Compound, Symmetry, Case, Functional, Minimum optical phonon frequency ω_min at the Γ point (imaginary modes negative) [1/cm]
Ni3Cu3Sb2, Pmm2, -, PET-OMat-S (machine-learned potential), 69.57
ordered W0.5Mo0.5, Cmmm, -, AM05, 145.6
Be2SbI, P3m1, -, PET-OMat-S+D3(BJ) (machine-learned potential), 46.60
LaTeCl, P4/nmm, uniaxial strain ∥ [110]: -3.6%, DFT (r2SCAN), 63.36